Calculated properties

With r²SCAN, we obtain for rhombohedral AuCuSbTe in R-3m an Im ε_inter at ħω = 3 eV of 4.2 and an Im ε_inter at ħω = 5 eV of 7.2.